Computed values

At the HSE06 level, Lu incorporated on the Hf sublattice in hafnium(IV) oxide [Pca2<sub>1</sub>, orthorhombic] (charge 0, spin 1/2, about C1 symmetry, nucleus: Hf with 7 O at 2.03 to 2.24 Å, 2.24 Å from the atom with the most spin) (remark: a lower, rearranged state exists; the defect's images may have set the spin's place; the electron may be partly the host's own; the isotropic part lacks core polarization) shows a Hf-177 isotropic HFCC of -7.94 MHz and a ¹⁷⁷Hf dipolar HFC A<sub>dip</sub> (A∥ = A<sub>iso</sub> + 2A_dip) of 0.39 MHz.